[transition-state theory on HSE06-D3(BJ)//r2SCAN+rVV10] a-HfO2 with 6.7 F/nm², MoCl5 adsorbed on a full inhibitor layer of (dimethylamino)trimethylsilane (bound by SiMe3(NMe2) + F* → C2H6N* + SiC3H9F; 2.5 per nm²), in-plane cell area 1.19 nm² (remark: not checked against measurements; one patch of a glass that a learned potential made; the slab has a lower form; with estimated vibrations): Arrhenius activation energy of molecular desorption (400 °C) = 1.07 eV, log10 of the rate constant of molecular desorption in s⁻¹ (250 °C) = 6.2, log10 of the rate constant of molecular desorption in s⁻¹ (400 °C) = 8.5, log10 of the rate constant of molecular desorption in s⁻¹ (550 °C) = 9.9
[RPBE//r2SCAN+rVV10] bare C54-TiSi2(001), reaction C5H4N* + H2 → pyridine + H* at a full inhibitor layer of pyridine (bound by pyridine → C5H4N* + H*; 3.8 per nm²), 1.57 nm² cell (remark: r2SCAN+rVV10 missed its lab check on layers' densities and losses; other bonds change too; the slab has a lower form): reaction energy (from the separated reactants to the adsorbed products) = 0.47 eV, reaction energy (from the separated reactants to the separated products) = 0.44 eV, desorption energy of the gaseous product = -0.03 eV
[rev-vdW-DF2//r2SCAN+rVV10] dried amorphous SiO2, with strained, exposed Si and 1.4 free OH per nm², reaction Ru(EtCp)2 → RuC14H17* + H* (Ru(EtCp)2 = bis(ethylcyclopentadienyl)ruthenium) at a full inhibitor layer of butanethiol (bound by BuSH → C4H9S* + H*; 0.7 per nm²), 1.45 nm² cell (remark: not checked against measurements; from a constrained structure, not a true saddle; one patch of a glass that a learned potential made; the slab has a lower form): transition-state energy (relative to the separated reactants) = 1.08 eV, activation barrier (from the adsorbed state) = 1.90 eV
[transition-state theory on optB88-vdW//r2SCAN+rVV10] Cu(100), with half a layer of Cl in fourfold hollows (c(2×2)), HfCl4 adsorbed, 1.01 nm² cell (remark: not checked against measurements): Arrhenius activation energy of molecular desorption (250 °C) = 0.42 eV, log10 of the rate constant of molecular desorption in s⁻¹ (150 °C) = 11.1, log10 of the rate constant of molecular desorption in s⁻¹ (250 °C) = 12.1, log10 of the rate constant of molecular desorption in s⁻¹ (350 °C) = 12.7, log10 of the rate constant of molecular desorption in s⁻¹ (450 °C) = 13.1
[r2SCAN+rVV10] bare (110) face of tungsten, reaction Y(MeCp)3 → C18H20Y* + H* (by C-H scission; Y(MeCp)3 = tris(methylcyclopentadienyl)yttrium) at a full inhibitor layer of aniline (bound by aniline → C6H6N* + ½ H2; 2.7 per nm²), less one molecule per cell,, in-plane cell area 1.48 nm² (remark: not checked against measurements; an unconfirmed saddle): transition-state energy (relative to the separated reactants) = -1.00 eV, activation barrier (from the adsorbed state) = 0.62 eV, shift of the transition-state energy by the inhibitor (inhibited less uninhibited surface, each at its best site) = 2.78 eV
[transition-state theory on rev-vdW-DF2//r2SCAN+rVV10] bare (110) face of molybdenum, reaction MoF6 → MoF4* + F* + F* at a full inhibitor layer of acetic acid (bound by AcOH → C2H3O* + O* + ½ H2; 3.9 per nm²), less one molecule per cell,, in-plane cell area 1.54 nm², pressure of the gas 10 Pa (remark: not checked against measurements; from a constrained structure, not a true saddle; other bonds change too; with estimated vibrations): log10 of the net rate per site in s⁻¹, ignoring competing reactions (250 °C) = 2.6, log10 of the net rate per site in s⁻¹, ignoring competing reactions (400 °C) = -0.7, log10 of the net rate per site in s⁻¹, ignoring competing reactions (550 °C) = -2.8
[rev-vdW-DF2//r2SCAN+rVV10] hydroxylated (0001) surface of hexagonal La2O3 with 10.0 OH groups per nm², MoO2Cl2 adsorbed on a full inhibitor layer of aniline (bound by aniline + OH* → C6H6N* + H2O; 3.3 per nm²), in-plane cell area 1.20 nm² (remark: not checked against measurements; the slab has a lower form; the surface has many forms, and lower ones may exist): molecular adsorption energy (negative if bound) = -0.65 eV
[optB88-vdW//r2SCAN+rVV10] NiSi(010) (bare, space group Pnma, shortest axis b), reaction HfCp(NMe2)3 → C11H22HfN3* + H* (by C-H scission; HfCp(NMe2)3 = (cyclopentadienyl)tris(dimethylamido)hafnium), in-plane cell area 1.13 nm² (remark: not checked against measurements; the slab has a lower form): reaction energy (from the separated reactants to the adsorbed products) = -1.00 eV